- HfSeTe in P3m1, trigonal, two-dimensional crystal, layer number N = 1: PBE+D3(BJ) DOS within ~0.2 eV of EF 0.223 states/eV per atom
- Fe6ZrSi6 in P6/mmm, hexagonal: PBEsol (remark: not the ground state) formation energy per atom -0.6 eV/atom
- GaInSeTe in R3m, rhombohedral: MACE-MPA-0+D3(BJ) (machine-learned potential) G_Hill 16.78 GPa, isotropic Young's modulus in the Voigt–Reuss–Hill (VRH) scheme 41.70 GPa, C11 56.41 GPa, C12 18.36 GPa, C13 12.38 GPa, C33 45.95 GPa
- monoclinic indium monoselenide in C2/m, monoclinic, two-dimensional crystal, 2 layers thick: r2SCAN+D3(BJ) average nearest-neighbor distance 2.660 Å, height difference Δz between the highest and lowest atoms 8.124 Å, average layer-to-layer distance 4.847 Å
- Al3GaN4, sheet: PET-OMat-S (machine-learned potential) (remark: doubtful: the cell and its end members may not have kept one structure) enthalpy of mixing from the two-dimensional end members AlN and GaN of the same structure type 5.089 meV per atom
- lonsdaleite-type tin: PBE+SOC (remark: doubtful) DOS within ~0.2 eV of EF 0.046 states/eV per atom
- IrCo3 in Pm-3m, cubic: PBEsol volume per atom 11 Å³/atom
- Ni2Pd(11-20) in P-3m1, trigonal, 6.6 Å thick: vdW-DF-cx E_vac − EF 4.4 eV
- calcium fluoride (CaF2), (111)-oriented film, ~13 Å thick, outermost F replaced by Cl: r2SCAN calculated band-gap energy 6.0 eV
- Mg3STe2(11-20) in P3m1, trigonal, 4.4 Å thick: r2SCAN (remark: doubtful: it includes the strain energy of another functional's geometry) E_surf 0.3 J/m²
- MoW5(010) in Cmmm, orthorhombic, 4.5 Å thick: LDA E_vac − EF 4.8 eV
- AlInSe3(10-10) in R32, rhombohedral, 7.8 Å thick: PBE ionization energy 5.7 eV
- Ir2FeMnLaAs12 in P-1, triclinic: PBEsol mh* (harmonic average over directions) 0.131 m₀
- AlIn2Sb2As(11-20) in P3m1, trigonal, 4.4 Å thick: PBEsol calculated band-gap energy 1.3 eV
- ordered Ga0.5Al0.5As(100) in Pmn21, orthorhombic, 12.2 Å thick: PET-MAD-S 1.6 (machine-learned potential) E_surf 0.8 J/m²
- MoSeTe in P63mc, sheet, 3 layers: PBE+D3(BJ) average nearest-neighbor distance 2.598 Å, height difference Δz between the highest and lowest atoms 16.71 Å, average layer-to-layer distance 6.605 Å